Calculated properties

compound; case; theory; remark; incorporation energy (negative if favorable) [eV]
clean Si(001)-2×1, strained by +3.0% in its plane; reaction S (adatom) + Si (top layer) → S (top layer) + Si (adatom) (incorporation of an adatom), 2.51 nm² cell; r²SCAN+rVV10; "not checked against measurements; a bare dimer is flat rather than buckled in some state; on this stretched face a flat dimer may be lower"; 0.85
clean GaP(110); reaction Al (adatom) + Ga (top layer) → Al (top layer) + Ga (adatom) (incorporation of an adatom), 1.25 nm² cell; rev-vdW-DF2//r²SCAN+rVV10; not checked against measurements; -0.72